DFT results

a free pair of neutral aluminum and hafnium atoms (lowest-lying state found, rV(r)/(Z_1Z_2) in atomic units) was studied in scalar-relativistic r2SCAN (remark: not checked against measurements), where its ratio of the interatomic potential to the unscreened nuclear Coulomb repulsion at 0.6 Å equals 0.0326, its ratio of the interatomic potential to the unscreened nuclear Coulomb repulsion at 0.7 Å equals 0.0222 and its ratio of the interatomic potential to the unscreened nuclear Coulomb repulsion at 0.8 Å equals 0.0158.